First-principles data

[CCSD(T)//ωB97X-D3(BJ)] gaseous ZrEtCl, name: chloro(ethyl)zirconium (remark: not checked against measurements): negative-ion vertical detachment energy = 1.11 eV
[ωB97M-V//ωB97X-D3(BJ)] gaseous VEtCl2, name: dichloro(ethyl)vanadium (remark: not checked against measurements): adiabatic ionization energy = 8.35 eV
[DFT-PBEsol] NiTiGe (Pnma, orthorhombic), r2SCAN structure, axes b < a < c: ⟨v_F⟩ = 2.17 ×10⁵ m/s
[DFT-PBEsol] Ni2TiMg3 (Fd-3m, cubic), r2SCAN structure: ρ₀λ product (constant mean free path approximation) = 22.8 ×10⁻¹⁶ Ω m²
[LAK] Nb5Te4 (I4/m, tetragonal), r2SCAN structure: (ρ₀λ)_a, constant mean free path = 29.7 ×10⁻¹⁶ Ω m², product of bulk resistivity and electron mean free path for current along c, with constant mean free path = 16.3 ×10⁻¹⁶ Ω m², ρλ product (constant mean free path, from the direction-averaged conductivity) = 23.3 ×10⁻¹⁶ Ω m²
[transition-state theory on r2SCAN+rVV10] a-InGaZnO4 with a surface OH coverage of 6.9 per nm², bis(ethylcyclopentadienyl)ruthenium adsorbed, 1.16 nm² cell, gas at 10 Pa (remark: not checked against measurements; crowded by its periodic images; one patch of a glass that a learned potential made; the slab has a lower form): base-10 logarithm of the equilibrium fractional coverage of the intact adsorbate at 250 °C, without reactions = -2.3
[ωB97M(2) with measured sublimation enthalpies] the reaction 4 MoOCl3(g) → Mo(s) + 3 MoCl4(g) + 2 O2(g) (remark: the same calculation in ωB97M-V missed its lab check): Δ_rH(298 K) = 9.72 eV
[optB88-vdW//r2SCAN+rVV10] pristine W(110), inhibitor layer of acetic acid (bound by AcOH → C2H3O2* + ½ H2), 1.48 nm² cell (remark: r2SCAN+rVV10 missed its lab check on layers' densities and losses): differential reaction energy per molecule between coverages of 4.7 and 6.1 nm⁻² = -2.48 eV, differential reaction energy per molecule between coverages of 6.1 and 6.7 nm⁻² = -2.25 eV, differential reaction energy per molecule between coverages of 6.7 and 7.4 nm⁻² = -0.66 eV, differential reaction energy per molecule between coverages of 7.4 and 8.1 nm⁻² = 1.25 eV
[r2SCAN+rVV10] hydrogenated amorphous silicon carbonitride (SiCN:H) with 21% H (modelled as Si46N32C26H28), reaction Si-N + HF → Si-F + H-N of one molecule with one Si-N bond, at one 1.81 Å bond picked for a low transition state, with the attacked Si bonded to 2 N and 2 C, and the leaving N to 3 Si at angles of 95° and 130° to the bond (remark: not checked against measurements; the glass is a bond-switching model; this glass's gap and easiest reactions may be those of defects): E(pre-reaction complex) − E(empty glass) − E(free molecule) = -0.30 eV
[r2SCAN+rVV10] a free-standing (101) film of 8 cation layers cut from polar orthorhombic (Pca21) ZrO2, polar axis c, bare (remark: not checked against measurements; it may have no barrier to the lower form; only metastable): mean d(M–O_2c) at the P⁺ surface = 2.02 Å, average net atomic charge (Bader) of oxygen with 2 cation neighbors at the polarization's positive face = -1.28 e, mean d(M–O_3c) at the P⁺ surface = 2.15 Å, average net atomic charge (Bader) of oxygen with 3 cation neighbors at the polarization's positive face = -1.32 e
[RPBE//rev-vdW-DF2] formation of iPr-amd* and SiH3* from SiH3N(C(CH3)(NCH(CH3)2))(CH(CH3)2)* on the CoSi2(111) surface terminated by Si atoms, iPr-amd: N,N'-diisopropylacetamidinate (remark: not checked against measurements): reaction energy relative to isolated adsorbed species, without coadsorbate interactions = -0.90 eV
[r2SCAN+rVV10] wurtzite AlN alloyed with Ca and Zr at 12.5% and 12.5% of the cation sites, respectively, stress-free, one quasi-random Al36Ca6Zr6N48 cell, single domain: piezoelectric tensor component e33 at fixed internal coordinates = -0.48 C/m2, relaxed-ion minus clamped-ion piezoelectric constant e33 = 2.49 C/m2, C33 at fixed internal atomic coordinates = 389 GPa
[DFT-r2SCAN] CaF2 (Fm-3m, cubic), missing fluorine atom neighboring an oxygen substitutional on fluorine, charge 0, C2v symmetry, local vibrational mode: the 2nd highest of 3 (remark: may lie within the host's longitudinal optical band): ω_harm = 452 cm^-1
[scalar-relativistic MP2] an isolated pair of neutral Mn and Se atoms, lowest electronic state found, relative to the separate atoms (remark: not checked against measurements): interaction energy at a separation of 1.6 Å = 4.861 eV, interaction energy at a separation of 1.8 Å = 0.003 eV, interaction energy at a separation of 2 Å = -1.772 eV
[rev-vdW-DF2] H-terminated Si(110) (apart from the reaction site), band of the Si-B stretch of BH2 bonded to Si (mixed with the motion of the slab's own bonds; one mode per cell) at the reacting site after the step BH3(g) → BH2* + H* (at two bonded surface atoms (bare Si and bare Si)), 1.3 nm² cell (remark: not checked against measurements; the product may have lower forms): surface-normal component of the infrared intensity per cell = 1.2 km/mol
[RPBE on r2SCAN+rVV10 geometries] shorted FeCAP made of (001)-oriented Pca21 HfO2 and Nb(110) electrodes, 8 cation planes thick, bcc Nb strained to fit the film, abrupt single-domain model, polarization counted from cubic fluorite (remark: the same calculation in r2SCAN+rVV10 missed its lab check; includes any change in the interface's bonding): Δφ_Bn on switching P from pointing toward the electrode to pointing away from it = -0.23 eV
[DFT (LDA)] parallel bilayer of MoSe2 on WSe2 sliding from AbA BcB to AbA CaC stacking, sites lettered from the bottom, anions in capitals, strained to a common lattice (remark: not checked against measurements): peak interlayer shear stress (out of AbA BcB stacking) = 601 MPa
[rev-vdW-DF2//r2SCAN+rVV10] pristine Cu(111), reaction AlMe2(OiPr) → AlMe(OiPr)* + Me* (AlMe2(OiPr) = isopropoxodimethylaluminium) at a full inhibitor layer of acetic acid (bound by AcOH → C2H3O2* + ½ H2; 6.7 per nm²), 1.48 nm² cell (remark: not checked against measurements; a higher saddle may lie on the way; an unconfirmed saddle; the inhibitors move aside, over an unknown barrier): ΔE_TS (vs. separated reactants) = 0.72 eV, energy barrier with respect to the adsorbed state = 1.14 eV, ΔE_TS, inhibited minus uninhibited surface, each at its best site = 1.46 eV
[DFT-HSE06] polar o-Hf0.5Zr0.5O2 co-doped on the cation sublattice with Y (12.5%) and Ta (12.5%), stress-free, one quasi-random Hf12Zr12Y4Ta4O64 cell, single domain, axis 1 the long one and 3 along the polarization as counted from fluorite (remark: not checked against measurements): second-order elastic constant C44 = 89 GPa, second-order elastic constant C55 = 76 GPa, second-order elastic constant C66 = 119 GPa
[r2SCAN on r2SCAN+rVV10 geometries] Ge(100)-(2×1) with every dimer capped by one SH and one H, the SH groups aligned on one side of the row, C atom (in C3H9Si; bonded to 3 H and Si; one of 3 alike) of the adsorbed product of the step S-H* + SiMe3(NMe2) → S-SiMe3* + HNMe2, coverage 0.78 per nm² (remark: the product may have lower forms): Q_Bader of C (ground state) = -0.70 e, QTAIM charge of C in the presence of the core hole, including the hole's charge = -1.41 e, increase in the adsorbate's Bader electron population with the core hole (an overestimate of the charge transfer) = 0.14, initial-state C 1s CLS range over like atoms (max − min) = 0.09 eV
[DFT-r2SCAN] amorphous gallium zinc oxide with an atomic Ga:Zn ratio of 1:2, O atom (neighbours Ga at 1.82 Å (which has 4 O), Zn at 2.00 Å (4 O), Zn at 2.09 Å (5 O), Ga at 2.14 Å (5 O); 3.15 Å from the defect) at an O vacancy holding two H (charge 0; as two H on metals; the missing O was bonded to 2 Ga and 1 Zn; nearest metals Ga at 1.8 Å, Zn at 2.0 Å, Zn at 2.5 Å, Zn at 2.6 Å and Zn at 3.5 Å) (remark: such values missed their lab check; a learned potential made the glass; includes a lasting rearrangement of the glass): ¹⁷O NMR quadrupolar coupling parameter C_Q = -2.99 MHz, EFG asymmetry parameter η = 0.21
[transition-state theory on optB88-vdW//r2SCAN+rVV10] a-HfO2 with a surface OH coverage of 6.7 per nm², reaction O-H* + MoO2Cl2 → O-MoO2Cl* + HCl at a full inhibitor layer of acetylacetone (enol) (bound by Hacac + OH* → C5H7O2* + H2O; 3.3 per nm²), less one molecule per cell,, 1.19 nm² cell, gas at 10 Pa (remark: not checked against measurements; from a constrained structure, not a true saddle; one patch of a glass that a learned potential made; the products lie above the transition state; with estimated vibrations): Arrhenius activation energy of the reaction from the adsorbed state at 400 °C = 0.35 eV, log10 of the rate constant from the adsorbed state in s⁻¹ at 400 °C = 10.6, log10 of the reaction probability at 400 °C = -0.1
[r2SCAN+rVV10] shorted GaN thin-film capacitor (wurtzite structure, (0001) orientation) with WN(0001) electrodes terminated by nitrogen, 8 cation planes thick, NiAs-type WN strained to fit the film, abrupt single-domain model, planes counted from the interface that the polarization points away from (remark: not checked against measurements; an electrode reconstructed): local cation–anion polar displacement normal to the interface at cation plane 1 = 0.65 Å, local cation–anion polar displacement normal to the interface at cation plane 2 = 0.63 Å, local cation–anion polar displacement normal to the interface at cation plane 3 = 0.64 Å, local cation–anion polar displacement normal to the interface at cation plane 4 = 0.64 Å, local cation–anion polar displacement normal to the interface at cation plane 5 = 0.64 Å, local cation–anion polar displacement normal to the interface at cation plane 6 = 0.64 Å
[DFT-r2SCAN] amorphous gallium zinc oxide with an atomic Ga:Zn ratio of 1:1, O atom (bonded to 1 Ga and 3 Zn; to 1 Ga and 2 Zn without the defect; 3.92 Å from the defect) at interstitial H (charge -1; as a hydroxyl; nearest metals Zn at 2.5 Å, Ga at 2.6 Å, Zn at 2.6 Å, Zn at 2.6 Å and Zn at 2.6 Å) (remark: such values missed their lab check; a learned potential made the glass; it may ionize in a larger cell; metals trap two of the electrons, and in HSE06 such forms are almost never as stable as charge +1; includes a lasting rearrangement of the glass): ¹⁷O NMR quadrupolar coupling parameter C_Q = -4.29 MHz, EFG asymmetry parameter η = 0.31